Simulation summary

compound & case & functional & remark & initial-state energy E$_{IS}$ referenced to the isolated neutral passivated dangling bond and H$_{2}$O(g) [eV] & energy at the top of the reaction barrier, taking the isolated uncharged passivated site plus H$_{2}$O in vacuum as zero [eV] & ΔE of the final state (reference: passivated site alone at q = 0 and free H$_{2}$O) [eV] \\
\hline
near-interface Si dangling bond (back bonds: 2 Si, 1 O) in SiO$_{2}$ on Si(001) & 1.2 Å into the Si from interface 1, total charge 0, reaction: Si-Cl + H2O → Si-OH + HCl & DFT (r2SCAN) & one path at one site in one model; an end point may not be fully relaxed; not checked against measurements & -0.48 & 0.76 & 0.62 \\